According to SevenNet-l3i5 (machine-learned potential), Al3Rh [P6_3/mmc] has a lowest optical phonon at the zone centre (negative if imaginary) of 63.45 cm⁻¹.
At the optPBE-vdW level, W5NbTa2 [Cmmm] shows a formation energy of -0.1 eV/atom.
At the r²SCAN+SOC level, PbAl4Pt [P4/mmm] shows a density of states within about 0.2 eV of the Fermi level of 0.221 states/eV per atom.
According to r2SCAN, RhCo3Ni2Ga6 [I4/mmm] (remark: doubtful; without LO-TO splitting) has a highest zone-center phonon frequency of 254 cm-1.
According to TM, Al4RuIr5Ta2 [I4/mmm] has a density of states within about 0.4 eV of the Fermi level of 0.388 states/eV per atom.
At the PBEsol level, Ga2CdO4 spinel (at p = 4 GPa) shows a mean electron effective mass of 0.20 m_e.
According to rev-vdW-DF2, TiZrHfSe6 [Cm] (uniaxial [100] strain of -1%) has a density of states within about 0.2 eV of the Fermi level of 0.186 states/eV per atom, an energy relative to the unstrained cell of 0.815 meV/atom and a uniaxial stress, positive in tension of -1.015 GPa.
According to HSE06, InAuS2 [P4_2/m] ((001) biaxial strain, ε∥ = +1%, ε⊥ = 0) has a calculated smallest direct gap of 4.197 eV and a hole mass (harmonic mean over directions) of 1.450 m_e.
According to r2SCAN, MgHg2S3 [P-3m1] (remark: doubtful) has a formation energy of -0.5 eV/atom.
At the SCAN+rVV10 level, C8H26Al2N4 [P-1] shows a calculated smallest direct gap of 4.157 eV.
According to HSE06, K2NiF4-type Ca2SiO4 [I4/mmm] (at 4 GPa) has a calculated smallest direct gap of 6.974 eV and a hole mass (harmonic mean over directions) of 1.064 m_e.
According to r2SCAN, Rh5Hf [Cmmm] (biaxially strained by +0.5% in the (001) plane) has a density of states within about 0.2 eV of the Fermi level of 1.097 states/eV per atom, an energy relative to the unstrained cell of 0.854 meV/atom and a mean in-plane stress, positive in tension of 1.786 GPa.
According to PET-OMat-S (machine-learned potential), Co7Cu2Ru3 [P3m1] has a formation energy of 0.1 eV/atom.
According to PBEsol, Ir3Mn2Ge [P-3m1] (at p = 6 GPa) has a density of states within about 0.2 eV of the Fermi level of 0.435 states/eV per atom, a shear modulus (Hill average) of 102.8 GPa, a Young's modulus (Hill average) of 274.2 GPa, an elastic constant C11 of 441.5 GPa, an elastic constant C12 of 212.1 GPa and an elastic constant C13 of 170.8 GPa.
At the HSE06 level, Rb3TaSeTe3 [R3m] (on the lattice of K3TaSeTe3) shows a calculated band gap of 2.0 eV.
At the HSE06 level, Ta2O5 [C2/m] (-1.5% biaxial strain in the (010) plane) shows a longest distance from Ta to its first shell of neighbours of 2.049 Å.
According to r2SCAN, Ga2Sc2YN5 [I4/mmm] has a formation energy of -1.2 eV/atom.
At the r2SCAN level, Hf3In2N4 [P-3m1] shows a density of states within about 0.2 eV of the Fermi level of 0.189 states/eV per atom.
At the r2SCAN level, GaAlCu4O7 [P6_3/mmc] shows a calculated band gap of 0.0 eV.
According to r2SCAN, CoMo2Ti [Imm2] (↑↑ spin arrangement) has a net magnetic moment of 0.4 μB/atom.
At the HSE06 level, UCdO4 [R-3m] (+3% biaxial strain in the (0001) plane) shows a calculated smallest direct gap of 3.720 eV and a hole mass (harmonic mean over directions) of 2.050 m_e.
According to BEEF-vdW, Mn2CaO3 [Cmmm] (lattice parameters set to CaCu2O3 values) has a calculated band gap of 0.0 eV.
According to r2SCAN, PtZr8 [I4/mmm] (lattice parameters set to Ta8Pt values) has a density of states within about 0.2 eV of the Fermi level of 1.228 states/eV per atom.
According to r2SCAN, SnInAu8Pd2 [P-1] (biaxially strained by -2.25% in the (001) plane) has a longest distance from Sn to its first shell of neighbours of 3.119 Å and a strain normal to the (001) plane of 3.897 %.